Compound; Case; Method; Remark; log10 of the equilibrium fractional coverage by the intact molecule at 250 °C, ignoring reactions
amorphous SiO₂ with 4.1×10¹⁴ OH/cm²; "bis(2,4-dimethylpentadienyl)ruthenium adsorbed on a full inhibitor layer of (dimethylamino)trimethylsilane (bound by SiMe3(NMe2) + H* → SiC3H9* + C2H7N; 2.8 per nm²), 10 Pa gas pressure, 1.45 nm² cell"; transition-state theory on HSE06-D3(BJ)//r²SCAN+rVV10; "not checked against measurements; one patch of a glass that a learned potential made; the slab has a lower form; with estimated vibrations"; -9.7